| Formula | Space group | Case | Method | Remark | Result | experiment |
|---|---|---|---|---|---|---|
| Sc2TiSiO7 | Cm | neutral Cu interstitial, 33-atom cell, from the pure elements | SevenNet-0 (machine-learned potential) | - | formation energy 2.8 eV | - |
| Cd6Mg2S3Se5 | Cm | - | PET-OMat-S (machine-learned potential) | - | volume 28 Å³ per atom | - |
| BiIn | P6_3/mmc | (10-10) face, film 10.8 angstroms in thickness | PBE+D3(BJ) | - | calculated band gap 0.0 eV | - |
| As2Se3 | R-3m | sheet, 3 layers | r2SCAN+rVV10 | - | calculated smallest direct gap 0.535 eV | bulk As2Se3 (phase not stated): smallest direct gap = 2.0 eV (single crystal, 300 K, optical absorption) |
| CuCoTi2Sb2 | R3m | - | MACE-MPA-0 (machine-learned potential) | - | lowest optical phonon at the zone centre (negative if imaginary) 95.09 cm⁻¹ | - |
| Mg2Au3 | P-3m1 | (0001) face, film 5.6 angstroms in thickness | PBE+D3(BJ) | doubtful: it includes the strain energy of another functional's geometry | surface energy 1.0 J/m² | - |
| Mo | Im-3m | - | LAK | - | density of states within about 0.4 eV of the Fermi level 0.570 states/eV per atom | - |
| MnTe2 | Fd-3m | - | DFT-PBE | - | net magnetic moment 1.0 μB per atom | - |
| TaNbN2 | P-6m2 | (11-20) surface, 8.9 Å film | DFT-PBE | - | mean distance to the nearest neighbour 2.117 Å; distance between the film's outermost nuclei 7.419 Å; shortest distance between two atoms 2.012 Å | - |
| ordered Mg0.5Cd0.5Te | P3m1 | neutral V_Cd center, 36-site supercell, all Δμ = 0 relative to the elemental phases | DFT-PBEsol | doubtful | formation energy 2.8 eV | - |
| TaZrHf2O8 | Amm2 | - | DFT-PBE | doubtful | density of states within about 0.4 eV of the Fermi level 0.324 states/eV per atom | - |
| Cu4InGa3O8 | P2/m | Pd substituting for Cu (site 2 of 2), 12.5% Pd | DFT-r2SCAN | - | lattice constant a 5.295 Å; lattice constant b 3.039 Å; lattice constant c 11.58 Å; mean distance from the doped site to its 2 nearest neighbours 1.997 Å; change in volume per atom 0.622 % | - |
| ZnCdMg2S4 | R3m | P_S center (next to 3 Mg and 1 Zn), 1 out of 16 | DFT-r2SCAN | - | lattice constant a 3.984 Å; lattice constant c 39.55 Å; mean distance from the doped site to its 4 nearest neighbours 2.465 Å; change in volume per atom 0.680 % | - |
| GeSb2S2Te2 | R3m | 2D slab, layer number N = 1 | DFT-PBE | doubtful | electron affinity 5.0 eV | - |
| vacancy-ordered double perovskite PbCs2Cl6 | - | - | PBE0@PBE | - | calculated band gap 3.3 eV | - |
| T2-phase NbNaO3 | - | - | PBE0@PBE | - | calculated band gap 4.2 eV | NbNaO3 (Pbcm): band gap = 3.48 eV |